{"formula": "Ni-doped Ru(10-10) (one substitutional dopant, site 4.6 Å below the surface)", "xc": "rev-vdW-DF2", "height of the nickel atom over the uppermost atoms of the pristine surface [angstrom]": -4.61, "off-site displacement of Ni [angstrom]": 0.02, "Ni–Ru NN distance [angstrom]": 2.63, "Bader charge on Ni [e]": 0.00, "maximal displacement magnitude among host atoms [angstrom]": 0.05}
{"formula": "single Ni-for-Mo substitution 4.1 Å under the terminating Si plane of Mo3Si(110)", "xc": "rev-vdW-DF2", "height of the nickel atom over the uppermost atoms of the pristine surface [angstrom]": -4.20, "off-site displacement of Ni [angstrom]": 0.14, "Ni–Mo NN distance [angstrom]": 2.44, "Ni–Si NN distance [angstrom]": 2.59, "Bader charge on Ni [e]": -0.22, "maximal displacement magnitude among host atoms [angstrom]": 0.08}
{"formula": "Ni in place of one Si atom in the top plane of the Si-terminated NbSi2(10-12) surface", "case": "Ni relaxes off the site", "xc": "rev-vdW-DF2", "height of the nickel atom over the uppermost atoms of the pristine surface [angstrom]": -1.12, "off-site displacement of Ni [angstrom]": 1.16, "Ni–Si NN distance [angstrom]": 2.16, "Ni–Nb NN distance [angstrom]": 2.51, "Bader charge on Ni [e]": -1.05, "maximal displacement magnitude among host atoms [angstrom]": 0.37}
{"formula": "Ni in place of one Si atom 2.5 Å below the Ni/Si-terminated NiSi(111) surface", "case": "indexed with b < a < c", "xc": "rev-vdW-DF2", "remark": "a whole plane shifted sideways, so it may depend on the slab's size; metastable, as a structure with a displaced host atom lies lower", "height of the nickel atom over the uppermost atoms of the pristine surface [angstrom]": -2.23, "off-site displacement of Ni [angstrom]": 0.26, "Ni–Si NN distance [angstrom]": 2.41, "Ni-to-nearest-Ni distance [angstrom]": 2.46, "Bader charge on Ni [e]": -0.11, "maximal displacement magnitude among host atoms [angstrom]": 0.70}